GGA-PBEsol gives V_Zn (q = 0) in ordered Mg0.5Zn0.5O (#31) (under +0.8% of biaxial strain in the (001) plane ({0001} on the underlying hexagonal axes), 32-atom cell) a net spin moment of the cell of 2 μB and a largest spin moment on one atom of 0.283 μB.
GGA-PBEsol gives a neutral F interstitial in rutile SnO2 (P42/mnm) (24-atom cell, Sn-rich) a formation energy of 1.12 eV.
WC predicts that the B20 CoSi (0 0 1) surface (11.0 Å film) (remark: doubtful: it includes the strain energy of another functional's geometry) has a surface energy of 2.35 J/m2.
optB88-vdW gives the rhombohedral Sb (11-20) surface (8.8 Å film) (remark: doubtful) a density of states within about 0.2 eV of the Fermi level of 0.181 states/eV per atom.